{"formula": "single Y adatom on the Ti(0001) surface", "xc": "r2SCAN+rVV10", "remark": "this method missed its lab check on metal adatoms", "adsorption energy from the free atom (negative if bound) [eV]": -4.619}
{"formula": "lone Ta atom adsorbed on Ir(111) with both in-plane lattice constants expanded by 3%", "xc": "r2SCAN+rVV10", "remark": "this method missed its lab check on metal adatoms; the program warned about an electronic state", "adsorption energy from the free atom (negative if bound) [eV]": -8.850}
{"formula": "single Cr atom adsorbed on monolayer WSe2", "xc": "DFT (PBEsol)", "remark": "the same calculation in r2SCAN+rVV10 missed its lab check on metal adatoms; a closer site of lower spin may have been missed", "adsorption energy from the free atom (negative if bound) [eV]": -1.027}
{"formula": "lone Ta atom adsorbed on Ni(111) with both in-plane lattice constants expanded by 1.5%", "xc": "RPBE", "remark": "the same calculation in r2SCAN+rVV10 missed its lab check on metal adatoms", "adsorption energy from the free atom (negative if bound) [eV]": -5.966}